First-principles data

crystal & system & method & density of states within about 0.4 eV of the Fermi energy [states/eV per atom] \\
\hline
CsCl-type RuAl & Zr$_{Al}$, 1 out of 16 & LDA & 0.761 \\